{"compound": "Ti(C₂H₅)Cl₃ + Zn(C₂H₅)₂ → Ti(C₂H₅)₂Cl₂ + Zn(C₂H₅)Cl TS (ligand exchange, gas phase)", "system": "via the spin-singlet route", "method": "ωB97X-D3(BJ)", "r(Ti–Cl) for the bond being broken [Å]": 2.35, "MBO(Ti–Cl) for the breaking bond": 0.78, "r(Zn–C) for the bond being broken [Å]": 2.05, "MBO(Zn–C) for the breaking bond": 0.62, "bond-forming Ti···C distance [Å]": 2.46, "Mayer bond order (MBO) of the Ti–C bond being formed": 0.49}
{"compound": "the transition state of the gas-phase ligand exchange Ti(N(CH3)2)2Cl2 + SiH3N(CH3)2 → Ti(N(CH3)2)3Cl + SiH3Cl", "system": "singlet path", "method": "ωB97X-D3(BJ)", "r(Ti–Cl) for the bond being broken [Å]": 2.59, "MBO(Ti–Cl) for the breaking bond": 0.47, "r(Si–N) for the bond being broken [Å]": 1.95, "MBO(Si–N) for the breaking bond": 0.67, "bond-forming Ti···N distance [Å]": 2.11, "Mayer bond order (MBO) of the Ti–N bond being formed": 0.54}
{"compound": "cubic molybdenum", "space_group": "Im3̄m", "system": "Ti-Cl pair (Ti on Mo's site and Cl on Mo's site), supercell size: 108 sites", "method": "r2SCAN meta-GGA", "d(Ti–Cl) in the lowest-energy structure found [Å]": 2.60}
{"compound": "the reactant complex of the gas-phase ligand exchange TiCpCl3 + Zn(C2H5)2 → Ti(C2H5)CpCl2 + Zn(C2H5)Cl", "system": "singlet", "method": "ωB97X-D3(BJ)", "d(Ti–Cl) for the bond broken by the reaction [Å]": 2.22, "Mayer bond order of the reaction's scissile Ti–Cl bond": 1.07, "d(Zn–C) for the bond broken by the reaction [Å]": 1.97, "Mayer bond order of the reaction's scissile Zn–C bond": 0.95, "separation of the titanium and carbon atoms between which the reaction forms a bond [Å]": 4.11, "Mayer bond order of the Ti–C bond formed in the reaction": 0.00}